At the HISS level, an oxygen–gallium divacancy in InGaZnO₄ in P2/m (cation-ordered structure, O site coordinated by 2 Ga + 2 Zn, average distance 1.99 Å, total magnetic moment 1 μB for q = +2 and 2 μB for q = +1, metastable configuration for q = +2) (remark: may be a broken-symmetry spin state; one charge is never the lowest (negative U); this method missed its lab check) shows a (2+/+) CTL above the VBM of 0.92 eV and a (2+/+) CTL below the CBM of 3.12 eV.

According to r2SCAN with HSE06 band edges, a Re-on-Sn substitution in cassiterite (SnO₂) (remark: spin-orbit coupling matters here, and is left out; less sure for a partly filled d or f shell; the host's gap may be too narrow) has a (3+/2+) CTL above the VBM of 0.47 eV, a (3+/2+) CTL below the CBM of 2.38 eV, a (2+/+) CTL above the VBM of 1.87 eV, a (2+/+) CTL below the CBM of 0.98 eV, a (+/0) CTL above the VBM of 2.64 eV and a (+/0) CTL below the CBM of 0.21 eV.

At the DD-RSH-CAM level, interstitial Fe in zinc-blende GeSi in F-43m (remark: a lower state may be missing; a less sure level; may be too deep; less sure for a partly filled d or f shell; this method missed its lab check) shows a (+/0) CTL above the VBM of 0.95 eV and a (+/0) CTL below the CBM of 0.06 eV.

According to HSE06 hybrid DFT, Ta on B's site in h-BN in P63/mmc (remark: spin-orbit coupling matters here, and is left out; less sure for a partly filled d or f shell; the host's gap may be too narrow) has a (2+/+) CTL above the VBM of 1.98 eV, a (2+/+) CTL below the CBM of 3.54 eV, a (+/0) CTL above the VBM of 3.11 eV, a (+/0) CTL below the CBM of 2.41 eV, a (0/-) CTL above the VBM of 4.41 eV and a (0/-) CTL below the CBM of 1.10 eV.

At the r2SCAN with HSE06 band edges level, a S-on-O substitution in α-quartz SiO₂ in P3₂21 (remark: a charge may not be stable; the carriers may be the host's own; the host's gap may be too narrow; the carriers probably lie mostly on the host's atoms) shows a (0/2-) CTL above the VBM of 7.68 eV and a (0/2-) CTL below the CBM of 0.12 eV.

According to rev-vdW-DF2, a vacancy of Se in free-standing monolayer GeSe (puckered) (remark: such values missed their lab check) has a (+/0) CTL above the VBM of -0.05 eV, a (+/0) CTL below the CBM of 1.24 eV, a charge-state transition energy E(+1/0) on the absolute vacuum scale of -4.76 eV, a (0/-) CTL above the VBM of 0.65 eV, a (0/-) CTL below the CBM of 0.54 eV and a charge-state transition energy E(0/-1) on the absolute vacuum scale of -4.06 eV.

According to r2SCAN meta-GGA, H in an interstitial position next to a S-site vacancy in sphalerite (ZnS) (lowest-energy configuration for each charge state) (remark: the pair may not be bound; one charge would lose its carrier to a band; not checked against measurements) has a (3+/+) CTL above the VBM of -0.24 eV, a pressure coefficient of the (+3/+1) transition level relative to the valence band maximum of -109 meV/GPa and a d[E_C − ε(+3/+1)]/dP of 167 meV/GPa.

At the DD-RSH-CAM + a hydrogenic model with r2SCAN's band mass level, a C-on-As substitution in zinc-blende InAs (remark: spin-orbit coupling matters here, and is left out; this method missed its lab check) shows a (0/-) CTL above the VBM of 0.02 eV and a (0/-) CTL below the CBM of 0.51 eV.

At the DD-r2SCAN level, an Au-on-Si substitution in 4H-SiC (Si_h site, net magnetic moment 3 μB when the charge is 0 and 2 μB when it is -1) shows a (0/-) CTL above the VBM of 1.73 eV and a (0/-) CTL below the CBM of 1.78 eV.

At the HSE06 hybrid DFT level, an O-site vacancy next to a Mg-on-Al substitution in alpha-Al₂O₃ in R-3c (lowest-energy configuration for each charge state) (remark: not checked against measurements) shows a (0/-) CTL above the VBM of 4.65 eV, a pressure coefficient of the (0/-1) transition level relative to the valence band maximum of -3 meV/GPa and a d[E_C − ε(0/-1)]/dP of 54 meV/GPa.

At the DD-r2SCAN level, a Zn-on-La substitution in A-La₂O₃ (μ_tot(q = 0) = 1 μB, μ_tot(q = -1) = 0 μB) (remark: the same atoms are lower as another defect; the host itself traps this carrier about as well) shows a (0/-) CTL above the VBM of 1.31 eV and a (0/-) CTL below the CBM of 4.72 eV.

At the DD-RSH-CAM level, As in an interstitial position in zinc-blende ZnSe in F-43m (remark: a lower state may be missing; the guest may have taken a host atom's site; this method missed its lab check) shows a (3+/+) CTL above the VBM of 0.65 eV and a (3+/+) CTL below the CBM of 2.43 eV.

At the HSE06 hybrid DFT level, Mo on Pb's site in tetragonal PbTiO3 in P4mm (remark: less sure for a partly filled d or f shell; the host's gap is unsure) shows a (4+/3+) CTL above the VBM of 0.85 eV, a (4+/3+) CTL below the CBM of 2.30 eV, a (3+/2+) CTL above the VBM of 1.51 eV and a (3+/2+) CTL below the CBM of 1.64 eV.

According to HSE06 hybrid DFT, Janus 2H WSSe monolayer (no substrate) with substitutional Se_W (remark: an unsure charge correction; such values missed their lab check) has a (-/2-) CTL above the VBM of 2.56 eV, a (-/2-) CTL below the CBM of -0.32 eV and a charge-state transition energy E(-1/-2) on the absolute vacuum scale of -3.26 eV.

According to HSE06 hybrid DFT, a vanadium-for-molybdenum substitution paired with an adjacent hydrogen adatom in free-standing 2H-phase monolayer MoTe₂ (remark: the defect holds the carrier little better than the perfect sheet does; the same atoms are lower as another defect; such values missed their lab check) has a (-/2-) CTL above the VBM of 1.81 eV, a (-/2-) CTL below the CBM of -0.24 eV and a charge-state transition energy E(-1/-2) on the absolute vacuum scale of -3.41 eV.

At the dielectric-dependent range-separated hybrid r2SCAN level, an interstitial atom of S sitting inside the free-standing TiS₃ monolayer (remark: the same atoms are lower as another defect; such values missed their lab check) shows a (2+/+) CTL above the VBM of -0.13 eV, a (2+/+) CTL below the CBM of 1.63 eV, a charge-state transition energy E(+2/+1) on the absolute vacuum scale of -6.15 eV, a (+/0) CTL above the VBM of 0.39 eV, a (+/0) CTL below the CBM of 1.12 eV and a charge-state transition energy E(+1/0) on the absolute vacuum scale of -5.64 eV.

At the HSE06 hybrid DFT level, Ta on Si's site in diamond cubic Si in Fd-3m (net spin 1 μB at charge 0 and 2 μB at charge -1) shows a (0/-) CTL above the VBM of 0.79 eV and a (0/-) CTL below the CBM of 0.35 eV. Measurements on Si (Fd-3m) find a defect level below the conduction band of 0.22 eV (for Ta, acceptor).

According to r2SCAN+rVV10, fluorine adatom on a free-standing trigonal-prismatic (2H) MoSe₂ monolayer (remark: such values missed their lab check) has a (+/0) CTL above the VBM of 0.20 eV, a (+/0) CTL below the CBM of 1.37 eV, a charge-state transition energy E(+1/0) on the absolute vacuum scale of -5.38 eV, a (0/-) CTL above the VBM of 0.71 eV, a (0/-) CTL below the CBM of 0.86 eV and a charge-state transition energy E(0/-1) on the absolute vacuum scale of -4.87 eV.

According to HSE06 hybrid DFT, an Ir-on-Ga substitution in beta-Ga₂O₃ in C2/m (Wyckoff position 4i, 6-fold coordinated by O, average bond length 2.00 Å) (remark: spin-orbit coupling matters here, and is left out; less sure for a partly filled d or f shell; the host's gap may be too narrow) has a (2+/+) CTL above the VBM of 1.06 eV, a (2+/+) CTL below the CBM of 3.16 eV, a (+/0) CTL above the VBM of 2.31 eV and a (+/0) CTL below the CBM of 1.91 eV. Measurements on Ga2O3 (C2/m) find a defect level below the conduction band of 2.25 eV (single crystal, for Ir, deep donor, Ir3+/Ir4+, Ga(II) site, optical threshold, photoinduced IR absorption).

According to DD-RSH-CAM, Ti in an interstitial position in ordered Ga₀.₁₂₅Al₀.₈₇₅N in Cm (alloy with ordered site occupancies) (remark: a lower state may be missing; less sure for a partly filled d or f shell; this method missed its lab check) has a (+/0) CTL above the VBM of 4.80 eV, a (+/0) CTL below the CBM of 1.19 eV, a (0/2-) CTL above the VBM of 5.58 eV and a (0/2-) CTL below the CBM of 0.41 eV.

At the r2SCAN with HSE06 band edges level, a F-on-O substitution in α-quartz GeO₂ (remark: the host's gap may be too narrow; the carriers probably lie mostly on the host's atoms; this method missed its lab check) shows a (+/-) CTL above the VBM of 4.07 eV and a (+/-) CTL below the CBM of 1.41 eV.

At the r2SCAN+rVV10 level, free-standing 1T-HfS₂ monolayer with I at the S site (remark: a shallow level, mostly set by the cell's size; depends on the cell's size; such values missed their lab check) shows a (+/0) CTL above the VBM of 1.38 eV, a (+/0) CTL below the CBM of 0.25 eV and a charge-state transition energy E(+1/0) on the absolute vacuum scale of -5.33 eV.

According to G₀W₀@r2SCAN + r2SCAN relaxation energies, a P-on-Al substitution in ordered Sc₀.₁₂₅Al₀.₈₇₅N in Cm (ordered alloy, Wyckoff position 2a, coordinated by 4 N at an average distance of 1.91 Å) (remark: the host's gap may be too narrow; not converged with the cell's size; not checked against measurements) has a (2+/0) CTL above the VBM of 4.00 eV.

According to HSE06 + a hydrogenic model with r2SCAN's band mass, a B-on-Si substitution in ordered Ge₀.₂₅Si₀.₇₅ in P-4m2 (ordered alloy, 1c site with 4 Si nearest neighbors at an average distance of 2.36 Å) (remark: this method missed its lab check) has a (0/-) CTL above the VBM of 0.03 eV and a (0/-) CTL below the CBM of 0.90 eV.